{"formula": "Al1 Ba1 Si1", "sg": "P4/nmm", "xc": "rev-vdW-DF2", "total magnetic moment per atom [μ_B/atom]": 0.0}
{"formula": "Sr2Sn2V4WMoO22", "sg": "P1", "xc": "DD-RSH-CAM with spin-orbit coupling", "calculated energy by which the lowest direct gap exceeds the band gap with the DD-RSH-CAM functional [eV]": 0.04}
{"formula": "Hf3 In1 P2", "sg": "P63/mmc", "xc": "r2SCAN meta-GGA", "volume [Å^3/atom]": 20}
{"formula": "Be1 Mg2 P2", "sg": "P3m1", "xc": "G0W0@r²SCAN", "calculated G₀W₀ quasiparticle gap to which the spectrum is aligned [eV]": 1.79, "calculated G0W0 band gap [eV]": 1.79}
{"formula": "Br1 Cu1 Hg1 Te1", "sg": "Pmma", "xc": "r²SCAN with independent particles and HSE06's gap", "polarization anisotropy of the absorption onset [eV]": 0.16, "high-frequency dielectric constant ε_∞ in the independent-particle approximation": 6.77, "theoretical maximum solar cell efficiency for a film 30 nm thick [%]": 7.3, "optical absorption coefficient α at 589 nm [per μm]": 0.08}
{"formula": "O4 Sc1 Ta1", "sg": "P-421m", "xc": "r2SCAN meta-GGA", "calculated smallest direct gap [eV]": 3.88}
{"formula": "B6 Nb1 Ti2", "sg": "C2/m", "xc": "phonons alone in r²SCAN, at 300 K", "conduction-electron mean free path at 300 K calculated with r2SCAN plus any correction for spin-orbit interaction [nm]": 19.2, "phonon contribution to the electrical resistivity at 300 K at the r2SCAN level, with any spin-orbit coupling (SOC) correction included [micro-ohm cm]": 6.21}
{"formula": "Be2 Te3 Zn1", "sg": "Cmc21", "case": "(310) facet", "xc": "r2SCAN meta-GGA", "specific surface energy [J/m2]": 0.3}
{"formula": "Ge4 S6 Si1", "sg": "Cc", "xc": "HSE06 hybrid DFT", "calculated E_g [eV]": 2.2}
{"formula": "S2 Sn1 Ta1", "sg": "P63/mmc", "xc": "r²SCAN+rVV10", "rigidity modulus [GPa]": 33, "Young modulus [GPa]": 89}
{"formula": "Be2 H1 P1", "sg": "Pm", "case": "temperature: 300, grain: 20", "xc": "Boltzmann equation in PET-MAD, on a structure that the potential relaxed and DFT didn't", "relative coherence contribution to the lattice thermal conductivity at 300 K (BTE, machine-learned potential) [%]": 0.39, "four-phonon scattering fraction for heat-carrying phonons at 300 K (BTE, MLIP) [%]": 3.9, "mean free path above which phonons carry half of the heat at 300 K (Boltzmann transport, machine-learned potential) [nm]": 83.1, "κ_ph(300 K) along a from Boltzmann transport with a machine-learned force field [W/mK]": 28.67, "lattice contribution to the thermal conductivity along b at 300 K (Boltzmann transport, ML interatomic potential) [W/mK]": 37.39, "κ_L along c at 300 K (MLIP-BTE) [W/mK]": 24.00}
{"formula": "B3 Co1 V1", "sg": "Cmcm", "case": "spin-orbit: if heavy", "xc": "r2SCAN meta-GGA", "Allen–Dynes logarithmic average frequency [meV]": 41.9, "electron–phonon coupling constant times mean square phonon energy (r2SCAN, including any spin–orbit correction) [meV²]": 579}
{"formula": "Hf3 N6 Nb1 Ti2", "sg": "Cm", "xc": "isotropic Eliashberg theory in r²SCAN", "superconducting critical temperature T_c from the isotropic Eliashberg equations [K]": 11.1}
{"formula": "B3 N1 Sc3", "sg": "P-3m1", "xc": "r2SCAN meta-GGA", "decomposition energy ΔE_d (compound minus competing phases) [meV atom⁻¹]": 16}
{"formula": "Be1 Li1 Sb1", "sg": "P63mc", "xc": "HSE06 hybrid DFT", "electron density-of-states effective mass (HSE06) [m₀]": 2.45, "electron complexity factor (HSE06)": 15.0, "minimum eigenvalue of the electron effective mass tensor at the HSE06 level [m₀]": 0.30, "effective mass m* of electrons along the axis of largest mass from the HSE06 hybrid functional [m₀]": 1.46, "smallest HSE06 direct gap between the first and second conduction bands near the band edge [eV]": 0.06, "assured Fermi surface complexity factor for electrons from HSE06": 15.0}
{"formula": "Tl2Hg4AlCl9", "sg": "P1", "xc": "HSEsol", "total magnetic moment per atom [μ_B/atom]": 0.0}
{"formula": "Mg1 O7 Pd3", "sg": "R-3", "case": "wavelength: 193", "xc": "HSE06 hybrid DFT", "birefringence at 193 nm from the HSE06 band structure": 0.406}
{"formula": "Cs1 Cu1 O2", "sg": "R-3", "xc": "r²SCAN+U", "theoretical density [g/cm^3]": 4.84, "decomposition energy ΔE_d (compound minus competing phases) [meV atom⁻¹]": 247}
{"formula": "Ca2La3GeAs2N", "sg": "Cmcm", "case": "temperature: 300, bands: hse06", "xc": "derived from Boltzmann transport at a constant relaxation time (r²SCAN's bands fitted to HSE06's, with spin-orbit coupling), and from Boltzmann transport with scattering in proportion to the density of states (r²SCAN's bands fitted to HSE06's, with spin-orbit coupling)", "undoped Seebeck coefficient at 300 K on which both scattering models agree [μV K⁻¹]": 0.0}
{"formula": "Au6 Lu1 Y2", "sg": "I4/mmm", "xc": "r2SCAN meta-GGA", "rms Fermi velocity [10⁵ m/s]": 7.25, "ħω_p,a [eV]": 4.70, "ω_p,b [eV]": 4.70, "ω_p,c [eV]": 4.84}
{"formula": "Rb3TlO3", "sg": "C2/m", "xc": "HSE06 hybrid DFT", "calculated smallest direct gap [eV]": 2.75, "calculated E_gap with SO coupling [eV]": 2.74}
{"formula": "Al6 As4 O15", "sg": "C2/c", "xc": "r2SCAN meta-GGA", "decomposition energy ΔE_d (compound minus competing phases) [meV atom⁻¹]": 31}
{"formula": "O6 Si2 Zr1", "sg": "C2/c", "xc": "r2SCAN meta-GGA", "high-frequency dielectric constant": 2.99, "lowest Γ-point optical vibrational wavenumber [cm^-1]": 96, "maximum phonon frequency ω_max at Γ (with NAC) [cm^-1]": 1186}
{"formula": "AgRh2Ir3As4Te8", "sg": "P-3", "xc": "r²SCAN+rVV10", "K_0 [GPa]": 118}